Calculated properties

Within r2SCAN, an O atom (bonded to 3 Ga; 3.22 Å from the defect) at interstitial H (charge -1; as a hydroxyl; nearest metals Ga at 2.4 Å, Ga at 2.5 Å, Ga at 2.6 Å, Ga at 2.6 Å and Ga at 2.9 Å) in amorphous-phase Ga$_{2}$O$_{3}$ (remark: not checked against measurements; a learned potential made the glass; metals trap two of the electrons; includes a lasting rearrangement of the glass; without the cell's charged background, about 0.2 eV higher per unit of positive charge; with the core hole its sign may differ) is found to have an O 1s XPS binding energy shift (initial-state approximation) referenced to the mean of all O sites in the defect-free film of 0.10 eV and an initial-state O 1s core-level shift (CLS) from the same atom's binding energy in the pristine structure of 0.23 eV.
Within HSE06-D3(BJ)//r2SCAN+rVV10, the etch step (*Ge)2(*GeH)Ge(OH) + H2O(g) + NH3(g) → (*Ge)2Ge(OH)2 + *GeH2 + NH3(g) (H2O breaking the Ge-Ge dimer bond, with NH3 as the proton's relay) on H-Ge(100) surface (2×1, 1 H on each dimer atom) (periodic slab with a lateral area of 1.28 nm²) (remark: r2SCAN+rVV10 missed its lab check on barriers; a higher saddle may lie on the way; other bonds change too; the saddle covers only part of the step) is found to have an E(TS) − E(adsorbed reactants) of 1.04 eV, a TS energy relative to isolated reactants of 0.08 eV and a ΔE‡_rev (adsorbed products → TS) of 0.73 eV.
Within r2SCAN, As on Ga's site next to a vacancy of Ga in zinc-blende GaAs (space group F-43m) (net spin 0 μB at charge -1 and 1 μB at charge -2) (remark: such energies were too low in their lab check) is found to have an E$_{opt}$ (vertical), electron photoionization to the conduction band from charge -2 of 0.16 eV and a vertical transition energy for radiative hole capture, initial charge state -2 of 0.80 eV.
an Mg atom on the Ga site of a Ga dangling bond backed by three N, near the interface of Si$_{3}$N$_{4}$ on the polar faces of Al$_{0.25}$Ga$_{0.75}$N (0.6 Å deep in Al$_{0.25}$Ga$_{0.75}$N, measured from interface 1, its cation face (0001) adjoining Si$_{3}$N$_{4}$) was studied in HSE06 (remark: one site in one model; this method missed its lab check), where its 29Si isotropic hyperfine interaction at the main spin-bearing atom, charge state -1 equals -678.3 MHz.
Within HISS, a Fe-for-Zr substitution in monoclinic ZrO$_{2}$ (M$_{tot}$ = 4 μ_B at q = 0, M$_{tot}$ = 5 μ_B at q = -1) (remark: the spin is unsure; the host also self-traps holes; such barriers missed their lab check, and real ones can be far lower) is found to have a height of the crossing point above the initial-state minimum in the configuration coordinate diagram, hole capture at q = -1 of 0.00 eV and a Marcus hole-capture barrier, q = -1 of 0.01 eV.
Within r2SCAN, an O atom (bonded to 2 In, 1 Ga and 1 Zn; to 2 In and 1 Ga without the defect; 3.72 Å from the defect) at interstitial H (charge +1; as a hydroxyl; nearest metals Ga at 2.4 Å, Ga at 2.5 Å, Ga at 2.6 Å, In at 2.8 Å and Zn at 2.8 Å) in amorphous oxide with a metal composition of In:Ga:Zn = 2:3:1 (remark: such values missed their lab check; a learned potential made the glass) is found to have a NQCC C_Q for ¹⁷O of 3.86 MHz and an electric field gradient asymmetry parameter of 0.71.
the reaction Ti(N(CH3)2)3(Cp)* → Ti(N(CH3)2)2(Cp)* + N(CH3)2* on Si-terminated C54-TiSi2(111) precovered with 2.8 (Cp) per nm² (1.82 nm² cell) was studied in harmonic transition-state theory on rev-vdW-DF2 (remark: this method missed its lab check on clean surfaces' barriers; may be too fast, as any rise to the separated fragments isn't counted), where its log10(k$_{f}$/s⁻¹) at 200 °C equals -3.6, its log10(k$_{f}$/s⁻¹) at 300 °C equals -0.9, its log10(k$_{f}$/s⁻¹) at 400 °C equals 0.9 and its decadic logarithm of the reactive sticking coefficient at 300 °C in the absence of blocking by the layer equals -13.5.
Within HSE06 ΔSCF, an added Al atom (bonded to 3 C at 1.91 to 1.92 Å; 3.5 Å into the 4H-SiC from the interface at the Si face (0001) of 4H-SiC) at Al on Si's site with added H (charge 0; 1.5 Å into the 4H-SiC from the interface at the Si face (0001) of 4H-SiC) in a stack of nitrided SiO$_{2}$ film on the polar 4H-SiC surfaces (remark: atoms' shifts narrowly missed their lab check; one small model of the interface) is found to have a binding-energy separation between the Al 2p core level and the 4H-SiC VBM (calibrated with one measured line) of 72.01 eV.
Within DD-r2SCAN, the vacancy-Mg pair (v$_{\mathrm{Si}}$–Mg$_{\mathrm{Si}}$) in 4H-SiC (both defects at cubic (k) sites of the Si sublattice, net magnetic moment 0 μB at q = 0 and 1 μB at q = -1, not the lowest-energy form but a metastable one at q = -1) (remark: the same atoms are lower as another defect; the spin is unsure; may be a broken-symmetry spin state; other motions may carry the capture; such barriers missed their lab check, and real ones can be far lower) is found to have a ΔE$_{b}$ for e⁻ capture (Marcus), initial charge state 0 of 0.93 eV.
Within r2SCAN, the vacancy-W pair (v$_{\mathrm{Hf}}$–W$_{\mathrm{Hf}}$) in monoclinic HfO$_{2}$ (M$_{tot}$ = 1 μ_B at q = -1, M$_{tot}$ = 0 μ_B at q = -2) (remark: one charge is never the lowest (negative U)) is found to have a ΔQ in the one-dimensional configuration coordinate diagram (-1/-2) of 3.18 amu^½ Å and a ΔR$_{max}$ between charge states -1 and -2 of 0.23 Å.
An O atom (bonded to 1 In and 2 Ga; 3.97 Å from the defect) at interstitial H (charge -1; as a hydroxyl; nearest metals In at 2.4 Å, In at 2.5 Å, In at 2.5 Å, In at 2.6 Å and Ga at 3.0 Å) in amorphous In-Ga oxide (In:Ga = 2:1) was studied in r2SCAN (remark: such values missed their lab check; a learned potential made the glass; metals trap two of the electrons, and in HSE06 such forms are almost never as stable as charge +1; includes a lasting rearrangement of the glass), where its NQCC C_Q for ¹⁷O equals 3.93 MHz and its electric field gradient asymmetry parameter equals 0.47.
Within r2SCAN, a Mn-for-Ti substitution in hexagonal TiB$_{2}$ (space group P6/mmm) is found to have a Bader charge on Mn of 1.01 e, a μ(Mn) of 3.21 μB, a defect relaxation volume of -0.3 Å³, a minimum Mn-B distance of 2.37 Å and a minimum Mn-Ti distance of 3.02 Å.
Within r2SCAN, an O atom (bonded to 4 Ga; 2.47 Å from the defect) at interstitial H (charge -1; as H on metal; nearest metals Ga at 1.7 Å, Ga at 1.8 Å, Ga at 2.7 Å, Ga at 3.2 Å and Ga at 3.2 Å) in amorphous In-Ga-O with In:Ga = 1:5 (remark: not checked against measurements; a learned potential made the glass; usually not the lowest form at this charge; without the cell's charged background, about 0.2 eV higher per unit of positive charge; with the core hole its sign may differ) is found to have an O 1s XPS binding energy shift (initial-state approximation) referenced to the mean of all O sites in the defect-free film of -0.28 eV and an initial-state O 1s core-level shift (CLS) from the same atom's binding energy in the pristine structure of -0.30 eV.
The band of the bend of OH bonded to Si (mixed with the Si-O stretch of OH bonded to Si; motion of the slab's own bonds; the lower in wavenumber of 2 such; one mode per cell) at the reacting site before the step O-SiMe3* + Al2Me6 → O-Al2Me5* + SiMe4 (earlier: SiMe3(NMe2) binds at O-H and loses NMe2 as HNMe2) on α-cristobalite SiO2(101) with 4.9 single silanols per nm² (1.6 nm² cell) was studied in rev-vdW-DF2 (remark: not checked against measurements), where its I$_{IR}$ per cell (E ⊥ surface) equals 0.5 km/mol.
A surface W atom (bonded to H and 10 W, and to B of the adsorbate; level with the adsorbate-free surface's top heavy atom; one of 2 alike) beside the adsorbed product of the step B2H6 → H* + B2H5* (B2H6 dissociates at its B-H bond) on bare W(110) (coverage 0.88 per nm²) was studied in r2SCAN ΔSCF on r2SCAN+rVV10 geometries (remark: its lab check passed, but had no case like this; the product may have lower forms), where its E$_{B}$(W 4f7/2) (E$_{F}$ = 0, calibrated to one experimental line) equals 31.18 eV, its ΔBE(W 4f7/2) vs. the substrate peak equals -0.21 eV, its W 4f7/2 BE shift from the substrate line (initial-state part only) equals -0.10 eV and its W 4f7/2 core-level shift from the substrate line (final-state part only) equals -0.11 eV.
Within rev-vdW-DF2, the reaction Cu(P(CH3)3)(acac)* → Cu(P(CH3)3)* + acac* on Al-terminated θ-CuAl2(001) precovered with 1.6 acac per nm² (1.83 nm² cell, acac: acetylacetonate) (remark: this method missed its lab check on clean surfaces' barriers; the layer rearranges into a higher form than its reference, and a lower one may exist; any barrier to entering the layer is left out; only an estimate, as no saddle converged) is found to have a transition-state energy referenced to the vapour-phase reactant of -3.50 eV.
A Ga atom (bonded to 4 O; 3.67 Å from the defect) at an O vacancy (charge 0; the missing O was bonded to 1 Ga and 3 Zn; nearest metals Ga at 1.6 Å, Zn at 1.7 Å, Zn at 1.8 Å, Zn at 2.7 Å and Zn at 3.0 Å) in amorphous oxide with a metal composition of In:Ga:Zn = 1:3:6 was studied in HSE06 on r2SCAN geometries (remark: such values missed their lab check; a learned potential made the glass; the sign means little, as η is near 1), where its ⁷¹Ga quadrupolar coupling constant C_Q equals 20.0 MHz.
Y on Zr's site next to Y on Zr's site in HfZrO4 (space group Pc) (polar orthorhombic phase, Hf and Zr in alternate (001) planes, charge -1, spin 1/2, about C1 symmetry, nucleus: O with 2 Hf at 2.09 to 2.12 Å and 1 Zr at 2.22 Å, 2.71 Å from the atom with the most spin) was studied in HSE06 (remark: this charge is never the stable one), where its p-orbital spin population in the atom's PAW sphere equals 0.046 electrons.
La- and F-doped o-Hf$_{0.5}$Zr$_{0.5}$O$_{2}$ (Pca2₁), La on 12.5% of cation sites and F on 6.25% of anion sites (zero stress, single Hf$_{14}$Zr$_{14}$La$_{4}$O$_{60}$F$_{4}$ SQS, single domain, axis 1 ∥ long axis, axis 3 ∥ P (fluorite reference)) was studied in r2SCAN+rVV10 (remark: not checked against measurements), where its piezoelectric modulus d$_{33}$ equals -2.3 pm/V, its piezoelectric modulus d$_{31}$ equals -3.7 pm/V, its piezoelectric modulus d$_{32}$ equals -1.1 pm/V, its piezoelectric modulus d$_{15}$ equals -2.6 pm/V, its piezoelectric modulus d$_{24}$ equals 7.9 pm/V and its effective d33,f of a film clamped by its substrate, along c equals -3.82 pm/V.
Within binary-encounter-Bethe (BEB) theory on G0W0 levels//ωB97X-D3(BJ), gaseous Ir(SiH3)(CO)4 (name: tetracarbonyl(silyl)iridium) (remark: not checked against measurements) is found to have a σ$_{ion}$ (total, electron impact, 10 eV) of 0.221 Å², a σ$_{ion}$ (total, electron impact, 12 eV) of 1.10 Å², a σ$_{ion}$ (total, electron impact, 15 eV) of 3.08 Å², a σ$_{ion}$ (total, electron impact, 20 eV) of 7.21 Å², a σ$_{ion}$ (total, electron impact, 30 eV) of 14.2 Å² and a σ$_{ion}$ (total, electron impact, 50 eV) of 20.2 Å².
An O atom (bonded to C, and to 3 La of the surface) of intact adsorbed Mo(CO)6 on La$_{2}$O$_{3}$(0001) (hexagonal phase, clean surface) (adsorbed at an areal density of 0.83/nm²) was studied in r2SCAN ΔSCF on r2SCAN+rVV10 geometries (remark: not checked against measurements; a bond of the surface opens; a little less sure, as it converged slowly), where its core-level O 1s binding-energy shift relative to O bonded to C in gaseous hexacarbonylmolybdenum equals -4.17 eV and its final-state (screening) part of the O 1s shift (relative to O bonded to C in gaseous hexacarbonylmolybdenum) equals -1.34 eV.
Within r2SCAN, a single Cl-for-O substitution in an amorphous oxide with cation composition In:Ga:Zn = 5:1:6 (charge +1, as a chloride ion, with Cl bonded to Ga at 2.27 Å, In at 2.46 Å) (remark: a learned potential made the glass; a lower form exists) is found to have a highest defect-mode frequency in the harmonic, fixed-host approximation of 287 cm^-1.
The Zn-Li pair (Zn$_{\mathrm{Ga}}$–Li$_{\mathrm{Zn}}$) in monoclinic InGaZnO$_{4}$ (space group P2/m) (Ga and Zn ordered in rows, charge -1, spin 1/2, about C1 symmetry, nucleus: Zn with 5 O at 1.98 to 2.24 Å, part of the defect, 2.01 Å from the atom with the most spin) was studied in DD-PBE0 on HSE06 geometries, where its quadrupole coupling constant of ⁶⁷Zn equals 8.80 MHz and its Voronoi spin population of the atom equals -0.003 electrons.
Within DD-r2SCAN, a vanadium-for-Zn substitution in B4 ZnO (M$_{tot}$ = 0 μ_B at q = +3, M$_{tot}$ = 1 μ_B at q = +2) (remark: such values missed their lab check) is found to have a full width at half maximum of the emission band at 0 K for electron capture at charge +3 of 0.56 eV.